* SrBr2O6 (space group Fdd2): r²SCAN+rVV10 net magnetic moment 0.0 μB per atom
* Rb2BeTiO4 (rubidium beryllium titanium oxide) (space group Cc): r²SCAN+rVV10 volume 15 Å³ per atom